DFT results

C3CrNTi3 [Cm] | WC | density of states within about 0.4 eV of the Fermi level: 0.317 states/eV per atom | largest spin moment on one atom: 1.885 μB
Ge6Ni7Ti4 [Im-3m], Co-for-Ni substitution (CoNi) (6-fold site), substitution level 1/14 | vdW-DF3-opt1 | density of states within about 0.4 eV of the Fermi level: 0.880 states/eV per atom